Within r²SCAN+rVV10, a short-circuited IrO2(100)/Hf0.5Zr0.5O2(001)/IrO2(100) capacitor with a polar Pca2_1 film and O-terminated electrodes (6 cation planes thick, ordered alloy, rutile IrO2 strained to fit the film, abrupt single-domain model, polarization counted from cubic fluorite, polarity named as it started, at the interface that the polarization points away from) (remark: not checked against measurements; the film distorted out of its phase; the film reconstructed here) is found to have a number of contacts per unit area between film Hf and electrode Ir atoms of 6.3 per nm², a shortest contact distance between film Hf and electrode Ir atoms of 3.02 angstrom and an average Hf(film)–Ir(electrode) contact distance of 3.19 angstrom.